With HSE06, we obtain for the point defect Mo_Mg in sellaite (magnesium fluoride) (remark: less sure for a partly filled d or f shell; a charge may not be stable; the host's gap may be too narrow) a (0/−2) CTL above the VBM of 9.43 eV and a (0/−2) CTL below the CBM of 0.03 eV.
With HSE06 on r²SCAN geometries, we obtain for an O atom (bonded to 1 In, 1 Ga and 1 Zn; 3.60 Å from the defect) at an O vacancy holding two H (charge 0; as two H on metals; the missing O was bonded to 2 In and 1 Ga; nearest metals Ga at 1.7 Å, In at 2.0 Å, In at 2.4 Å, Ga at 3.3 Å and Zn at 3.8 Å) in low-density amorphous InGaZnO₄ (4.75 g/cm³) (remark: such values missed their lab check; a learned potential made the glass) a C_Q (e²qQ/h) of ¹⁷O of 3.88 MHz.
Calculations on C on O's site in rutile SnO2 (P42/mnm) (charge -1, spin 1/2, about C2v symmetry, nucleus: Sn with 6 O at 2.03 to 2.07 Å, 4.85 Å from the atom with the most spin, mean of 4 alike) with HSE06 (remark: rough, as it's sensitive to the k-mesh; the isotropic part lacks core polarization) yield a smallest-magnitude ¹¹⁹Sn A-tensor principal component of -22.4 MHz, an intermediate-magnitude principal component of the tin-119 hyperfine interaction of -22.6 MHz and a largest-magnitude principal value of the ¹¹⁹Sn hyperfine tensor of -27.2 MHz.
Calculations on the reaction Ru(dmbd)(CO)3* → Ru(CH3C(CH)C(CH2)CH3)(CO)3* + H* on Ru(0001) precovered with 7.5 H per nm² (1.59 nm² cell, dmbd: 2,3-dimethylbutadiene) with rev-vdW-DF2 (remark: DFT didn't follow the whole path) yield a TS C···H distance (bond cleavage) of 1.60 Å, a magnitude of the imaginary frequency at the transition state in the rigid-slab approximation of 856 cm⁻¹, a net Bader charge of the adsorbate at the transition state of -1.22 e and a ZPE(TS) − ZPE(reactant state) of -0.24 eV.